Simulation summary

C15H13F (Cc), O on F's site; r2SCAN+rVV10 with HSE06 band edges; (0/-) acceptor level above the valence band 2.50 eV; (0/-) acceptor level below the conduction band 1.72 eV